First-principles data

According to r²SCAN, TiAlSi (space group No. 63) has a bulk modulus of 128 GPa.